Simulation summary

1. LuInCl6 (C2): HSE06+D3 energy relative to the C2/c order 5.652 meV/atom